{"formula": "La3Sc2GaTe9", "sg": "P31m", "xc": "PBE+D3(BJ)", "remark": "doubtful: the cell and its end members may not have kept one structure", "mixing energy relative to LaScTe3 and LaGaTe3 in the P3m1 structure [meV atom⁻¹]": 6.165}